Calculated properties

crystal	system	method	remark	Bader effective charge of molybdenum in the ground state [e]	atoms-in-molecules (AIM) charge on Mo with the core vacancy present and its charge counted [e]	highest minus lowest initial-state Mo 3d5/2 core-level shift (CLS) among like atoms [eV]
bare Mo(110) slab	surface Mo atom (bonded to 10 Mo, and to Cl of the adsorbate; level with the adsorbate-free surface's top heavy atom; one of 5 alike) beside the adsorbed product of the step TiCl4 → TiCl3* + Cl*, areal coverage of 0.89 per square nanometer	r2SCAN on r2SCAN+rVV10 geometries	the product may have lower forms	0.07	-0.35	0.06